Simulation summary

tetragonal ordered In0.5Ga0.25Al0.25P in P-4m2
functional: PET-OMat-S+D3(BJ) (machine-learned potential)
formation enthalpy: -0.33 eV atom⁻¹

rhombohedral ordered Ge0.75Sn0.25 in R3m
functional: LAK
remark: doubtful: it includes the strain energy of another functional's geometry
formation enthalpy: 0.10 eV atom⁻¹